Computed values

ordered MoTe1.5Se0.5 in P3m1, No. 156 by r2SCAN+rVV10 => shear modulus 31 GPa, tensile modulus 75 GPa
MnZr3P8O28 in P1, No. 1 by r2SCAN => ρ 3.08 g/cm³, decomposition energy ΔE_d (compound minus competing phases) 36 meV atom⁻¹, cohesive energy per atom 5.84 eV atom⁻¹
Zr2Bi5O12 in C2/m, No. 12 by r2SCAN+rVV10 (remark: the magnetic order is undecided) => magnetic moment 0.0 μB per atom
Hf4CO in P21/c, No. 14 by PBEsol => heat of formation -1.2 eV atom⁻¹